Q: What does MACE-MPA-0 (machine-learned potential) give for ordered In$_{0.5}$Ga$_{0.5}$As (Aem2)?
A: The energy relative to the Pmn21 order is -2.374 meV/atom.

Task: estimate the PET-OMat-S (machine-learned potential) result for LuO$_{3}$Sc (R3m) (+1.5% [0001] uniaxial strain).
Answer: energy relative to the unstrained cell 1.473 meV/atom and uniaxial stress, positive in tension 2.413 GPa

Task: estimate the DFT (PBE) result for ordered NaTa$_{0.5}$Nb$_{0.5}$O$_{3}$ (R$\bar{3}$) (remark: doubtful).
Answer: hole mass (harmonic mean over directions) 3.591 m_e

Task: estimate the PET-OMat-S (machine-learned potential) result for CHf$_{5}$N$_{5}$Zr (Cm) (-2.4% [001] uniaxial strain).
Answer: volume 12 Å³ per atom

Task: estimate the DFT (PBEsol) result for CoFe$_{2}$Ni$_{2}$Pt$_{3}$ (Pmm2) (biaxial ε$_{∥}$ = +0.5%, (001) plane).
Answer: longest distance from Pt to its first shell of neighbours 2.644 Å and strain normal to the (001) plane -0.534 %

Task: estimate the PBE+D3(BJ) result for InSbTe$_{3}$ (Cm) (P = 1 GPa).
Answer: density 6.894 g/cm³, mean distance to the nearest neighbour 2.966 Å and mean distance from the In site to its 5 nearest neighbours 3.019 Å

Q: What does DFT (PBE) give for Mn4ZnO8 (C2/m) (+0.8% biaxial strain in the (001) plane)?
A: The lattice constant a is 10.08 Å, the lattice constant b is 5.902 Å, the lattice constant c is 6.033 Å, the density is 4.602 g/cm³, the mean distance to the nearest neighbour is 1.949 Å and the shortest distance from O to its first shell of neighbours is 1.915 Å.

Task: estimate the DFT (PBE) result for wurtzite SZn.
Answer: density 3.999 g/cm³, mean distance to the nearest neighbour 2.359 Å, lattice constant a 3.848 Å, lattice constant c 6.310 Å and mean distance from the S site to its 4 nearest neighbours 2.360 Å
Experiment gives it a density of 4.089 g/cm³ (wurtzite 2H, X-ray density) and a = 3.85, c = 6.29 Å (wurtzite).

Q: What does rigid-ion Morse (force field) give for CaO$_{2}$Zn (P3m1) (biaxial ε$_{∥}$ = -1.5%, (11$\bar{2}$0) plane)?
A: The volume is 15 Å³ per atom.

Q: What does DFT-LDA give for As$_{3}$HfSeZr (P4mm)?
A: The lowest optical phonon at the zone centre (negative if imaginary) is 94.84 cm⁻¹.

Q: What does PET-OMat-S+D3(BJ) (machine-learned potential) give for GeInO$_{7}$SiY (P1) ((001)-plane biaxial strain: +2%, cell clamped out of plane)?
A: The energy relative to the unstrained cell is 8.973 meV/atom and the mean in-plane stress, positive in tension is 5.262 GPa.

Q: What does DFT (PBEsol) give for Ba2ZnMoO6 (Fm-3m) (at 12 GPa)?
A: The volume is 12 Å³ per atom.